Simulation summary

When Au$_6$AsPS$_6$ (R3) is calculated with r2SCAN meta-GGA (remark: doubtful: it includes the strain energy of another functional's geometry), the mixing energy relative to Au$_3$PS$_3$ and Au$_3$AsS$_3$ in the R3c structure is 0.336 meV atom⁻¹.